Calculated properties

TiNb2WC2 (Pm), neutral Ti interstitial, 24-atom cell by r²SCAN -> average DOS within approximately ±0.4 eV of the Fermi level 0.451 states/eV per atom
Mn4NiPd5Cu2 (I4/mmm) by N12 -> average DOS within approximately ±0.4 eV of the Fermi level 0.482 states/eV per atom, degree of spin polarisation around EF -29.31 %, largest on-site spin moment 3.725 μ_B